Task: estimate the hybrid DFT (HSE06) result for a Be dopant on a Si site paired with a Cl dopant on a C site in 4H-silicon carbide (4H polytype, charge 0, spin 1/2, on the hexagonal site of C and the quasi-cubic site of Si, about C1 symmetry, nucleus: Si with 4 C at 1.88 to 1.89 Å and 1 Si at 2.63 Å, 2.63 Å from the atom with the most spin) (remark: rough, as it's sensitive to the k-mesh; the isotropic part lacks core polarization).
Answer: isotropic hyperfine constant a(²⁹Si) -37.8 MHz and ²⁹Si dipolar hyperfine coupling T (A∥ = a_iso + 2T) -1.45 MHz

Task: estimate the PBEsol on HSE06 geometries result for a substitutional Ge impurity paired with a substitutional Te impurity in diamond cubic silicon (Fd-3m, #227) (charge +1, spin 1/2, about C3v symmetry, nucleus: Si with 4 Si at 2.35 to 2.36 Å, 8.17 Å from the atom with the most spin, mean of 6 alike) (remark: probably depends on the cell's size; sensitive to the k-mesh; the isotropic part lacks core polarization).
Answer: isotropic hyperfine constant a(²⁹Si) -17.3 MHz and ²⁹Si dipolar hyperfine coupling T (A∥ = a_iso + 2T) -0.22 MHz